formula, symmetry, system, functional, remark, result
a-HfO2 with a surface OH coverage of 6.7 per nm², -, "reaction O-H* + Hf(MeCp)2Me(OMe) → O-Hf(MeCp)2Me* + MeOH (Hf(MeCp)2Me(OMe) = methoxo(methyl)bis(methylcyclopentadienyl)hafnium) at a full inhibitor layer of (dimethylamino)trimethylsilane (bound by SiMe3(NMe2) + H* → SiC3H9* + C2H7N; 2.5 per nm²), less one molecule per cell,, 1.19 nm² supercell, gas pressure 10 Pa", transition-state theory on ωB97M-V//r2SCAN+rVV10, not checked against measurements; one patch of a glass that a learned potential made; with estimated vibrations, "log10 of the first-order rate constant for reaction of the adsorbed species, in s⁻¹, at 250 °C -6.3"
T-phase (P42/nmc) HfO2 (101) film with 6 layers of metal ions and vacuum on both sides, -, "indexed on a 3.6 × 3.6 × 5.2 Å cell, 1×2 cell, bare, doped with 2 La for Hf and 1 O vacancy per 89 Å² cell, dopants in the second cation layer", r2SCAN on r2SCAN+rVV10 geometries, not checked against measurements; the doped film is only metastable, energy to incorporate lanthanum from hexagonal La2O3 while expelling monoclinic HfO2 -0.514 eV per La; ΔE_vac(doped) − ΔE_vac(undoped) with ΔE_vac taken as dopant-side face minus far face -0.10 eV
SiO2/strained-Si0.75Ge0.25(110) (in-plane lattice constant of Si), -, Si atom (bonded to 3 O at 1.63 to 1.64 Å and 1 Si at 2.55 Å; 1.4 Å from the defect's centre; 4.5 Å into the amorphous SiO2 from the interface) at an O vacancy (charge 0; 5.5 Å into the amorphous SiO2 from the interface) in a stack, r2SCAN ΔSCF on HSE06 geometries, atoms' shifts narrowly missed their lab check; one small model of the interface; the frozen core made Si's shifts 12% too large in test molecules, Si 2p binding energy shift with respect to the same atom without the defect -0.62 eV
gas-phase reaction Ni(CH2CHCH2)Cp → NiHCp + CH2CCH2, -, -, CCSD(T)//PBE0-D3(BJ), "the same calculation in ωB97M-V missed its lab check on main-group barriers; the saddle lies below the separated products; a large T1 diagnostic; a bond opens before this saddle, over an unknown barrier; the products need a change of spin", ΔH‡ at 298 K for one step 144.7 kJ mol⁻¹
gas-phase ion-pair formation e⁻ + GaMe2(OH2) → GaMe(OH2)⁺ + CH3⁻ + e⁻, -, -, ωB97M-V//ωB97X-D3(BJ), not checked against measurements, thermochemical threshold at 0 K 8.38 eV
non-crystalline Ta48Al12C40, -, prepared by the melt-quenching technique, r2SCAN on PBEsol geometries, some light atoms bonded to each other; one sample is partly crystalline; a learned potential made the glass, approx. PDOS_Ta(EF)/ΣPDOS(EF) 87 %; approx. PDOS_Al(EF)/ΣPDOS(EF) 2 %; approx. PDOS_C(EF)/ΣPDOS(EF) 11 %
an SnS-type monolayer of SnS, -, "at +4% strain along the armchair axis with the other axis held, relaxed from a polar start", r2SCAN+rVV10, not checked against measurements, "2D normal stress along the armchair axis (tension positive, compression negative) 0.54 N/m; zigzag-direction 2D stress (positive in tension) 0.63 N/m"
SiGe (F-43m) with N on 3.7% of the Si sites (8.7×10²⁰ cm⁻³), -, "ordered alloy, periodic array of neutral dopants, at the undoped r2SCAN lattice", r²SCAN, not checked against measurements, average linear lattice strain if the cell were allowed to relax -0.524 %; doping-induced linear strain coefficient β (ε = βN) -6.04 Å^3; calculated bandgap variation arising from impurity-induced lattice strain alone -0.024 eV
gas-phase dissociative ionization e⁻ + Si(nBu)F3 → SiF3⁺ + nBu + 2 e⁻, -, -, B2GP-PLYP-D3(BJ)//ωB97X-D3(BJ), not checked against measurements, thermochemical threshold at 0 K 13.25 eV
Cl transfer from adsorbed SiClOC(CH3)(CHC(CH3)(O)) to the Si-terminated PtSi(011) surface (lattice constants b < a < c) to give SiOC(CH3)(CHC(CH3)(O))* and Cl*, -, -, harmonic transition-state theory on optB88-vdW//rev-vdW-DF2, the same calculation in rev-vdW-DF2 missed its lab check on barriers, "decadic logarithm of the forward rate coefficient in s⁻¹ at 200 °C 7.7; decadic logarithm of the forward rate coefficient in s⁻¹ at 300 °C 8.5; decadic logarithm of the forward rate coefficient in s⁻¹ at 400 °C 9.1; log10 of the site-normalized backward rate constant in s⁻¹ at unit coverages, 300 °C 8.6"
"dissociative electron ionisation of isolated BH3(CO) (products: BH3, CO⁺, 2 e⁻)", -, -, CCSD(T)//ωB97X-D3(BJ), not checked against measurements, thermochemical threshold at 0 K 14.95 eV
InGaZnO4, P2/m, "vacancy of In, with its cations ordered, on the In site with 6 O neighbours at a mean 2.19 Å, net spin 1 μB at charge 0 and 2 μB at charge -1, in a metastable form at charge 0", HISS + one-dimensional multiphonon theory with HSE06 coupling, "may be a broken-symmetry spin state; one charge is never the lowest (negative U); other routes probably dominate; near or past the s-wave limit, so it only shows fast capture; such values missed their lab check badly, and real capture can be far faster", "hole-capture cross section of the -1 charge state at 300 K, direct multiphonon process 4e-14 cm²"
Cu_6 cluster on TiN(111) with O at 100% of the next-layer N sites, -, no chemical reaction with the support, RPBE, the same calculation in r2SCAN+rVV10 missed its lab check; an idealized termination; the flat form isn't level, energy of the heaped or upright form less the flat-lying form -1.20 eV
C6H5NH2···cyclo[OSiH2OSiH2OSiH2OSiH2] reactant complex leading to C6H5NHSiH2OSiH2OSiH2OSiH2OH in the gas phase, -, singlet; second reactant: a molecular model of a siloxane ring of four Si; surface modeled: silica, PW6B95-D3(BJ)//ωB97X-D3(BJ), not checked against measurements, enthalpy at 298 K with respect to the infinitely separated reactants -32.9 kJ mol⁻¹
the first intermediate in the aqueous cleavage of the Si-O bond of Si(OH)3-OSiH3 (a cluster model of SiO2) by two HF, -, "3 further explicit waters, etchant at 1 mol/L, its parts already together, associative path; at this point: adduct", ωB97M-V/SMD//B3LYP-D4, -, Wiberg bond order (WBO) of the silicon–oxygen bond to the leaving group 0.51; IAO-derived charge of the silicon center 1.91 e; charge of the departing O atom in the intrinsic atomic orbital basis -0.99 e; Si-F Wiberg bond order (new bond) 0.48
clean (110) facet of Mo, -, "reaction SiMe2(C2H4CF3)(NMe2) → C7H15F3NSi* + H* (by C-H scission; SiMe2(C2H4CF3)(NMe2) = (dimethylamino)dimethyl(3,3,3-trifluoropropyl)silane), in-plane cell area 1.12 nm²", RPBE//r2SCAN+rVV10, r2SCAN+rVV10 missed its lab check on barriers, activation energy from the adsorbed state 0.64 eV; TS energy relative to separated reactants 1.34 eV
"amorphous multicomponent oxide with In, Ga and Zn cations in a mole ratio of 2:1:2", -, "In atom (bonded to 5 O; 3.33 Å from the defect) at an O vacancy holding one H (charge +1; as H on metal; the missing O was bonded to 2 Ga and 1 Zn; nearest metals Ga at 1.8 Å, Zn at 2.1 Å, Ga at 2.3 Å, Zn at 2.9 Å and In at 3.2 Å)", r²SCAN, "such values missed their lab check, which had only other elements; a learned potential made the glass", nuclear quadrupole interaction constant C_Q(¹¹⁵In) -169 MHz; electric-field-gradient (EFG) asymmetry η 0.78
a single Co adatom on one layer of pseudomorphic Ni on Cu(100), -, -, transition-state theory on PBEsol, "not checked against measurements; the added element's arrangement is assumed; the prefactor is assumed, and may be tenfold off", per-path rate constant for adatom exchange with a surface atom at 25 °C 19000 s⁻¹; per-path rate constant for adatom exchange with a surface atom at 100 °C 900000 s⁻¹; per-path rate constant for adatom exchange with a surface atom at 250 °C 7.4e+07 s⁻¹; per-path rate constant for adatom exchange with a surface atom at 400 °C 8.5e+08 s⁻¹
GaN (gallium mononitride), -, "H-vacancy pair (H_i–v_N), total magnetization (μB): 0 for q = +2, 1 for q = +1", HISS, "one charge is never the lowest (negative U); one vibration describes it poorly; from an extrapolated curve; such barriers missed their lab check, and real ones can be far lower", "classical barrier to electron trapping by the defect in charge state +2, from configuration-coordinate curves 0.00 eV; Marcus barrier height for electron trapping at the defect with charge +2 0.01 eV; hole capture barrier from Marcus theory (initial charge state +1) 0.65 eV"
isolated neutral I–Ta diatomic system, -, lowest-energy electronic state found, scalar-relativistic r2SCAN, -, HOMO energy at 1.5 Å -4.10 eV; HOMO energy at 1.6 Å -3.96 eV; HOMO energy at 1.8 Å -3.61 eV; HOMO energy at 2 Å -3.65 eV; HOMO energy at 2.2 Å -3.63 eV; HOMO energy at 2.4 Å -3.96 eV
Pd2Si (dipalladium silicide), P-62m, "V_Si–O complex, the lowest of the inequivalent Si sites, O next to 1 Si, host Si displaced off the lattice sites, including the vacancy's formation, O taken from O2 gas, removed Si referred to the pure element", PBEsol on rescaled r2SCAN geometries, not checked against measurements, dissolution energy neglecting zero-point vibrations 2.03 eV; solution energy E_sol with r²SCAN ZPE 2.03 eV
amorphous TiO2 with 4.1 OH per nm², -, "(1,3-cyclohexadiene)(p-cymene)ruthenium adsorbed, 1.46 nm² cell", optB88-vdW//r2SCAN+rVV10, not checked against measurements; one patch of a glass that a learned potential made, ΔE_ads for the molecularly adsorbed state (negative = stable) -1.56 eV
Si2N2O, Cmc21, "interstitial Li, in the lowest form on its migration path", r²SCAN, not checked against measurements, "relaxation volume for q = +1, EF at the VBM -7.6 Å^3; relaxation volume for q = +1, EF at the CBM 3.1 Å^3"
bare Ru(0001), -, "reaction WF6 → WF5* + F* (dissociative adsorption), 1.01 nm² cell", r2SCAN+rVV10, -, zero-point vibrational energy (ZPVE) correction to the adsorption energy of the reactant before it reacts 0.00 eV; zero-point vibrational energy (ZPVE) correction to the reaction energy of the product relative to the separated reactants -0.02 eV